Computed values

With optB88-vdW, we obtain for K3NaF4 in Pm-3m, no. 221 a V/N of 17.8 Å³/atom.